Simulation summary

1. monoclinic zirconium dioxide (P2<sub>1</sub>/c, #14), Cl<sub>O</sub>–Mg<sub>Zr</sub>, charge 0, spin 1/2, on the O site with 3 Zr at a mean 2.09 Å, about C1 symmetry, nucleus: Zr with 7 O at 2.09 to 2.21 Å and 1 Cl at 3.26 Å, 2.14 Å from the atom with the most spin: HSE06 (remark: this charge is never the stable one; the isotropic part is numerically unsure by about 3 MHz; the isotropic part lacks core polarization) ⁹¹Zr isotropic hyperfine coupling constant 11.7 MHz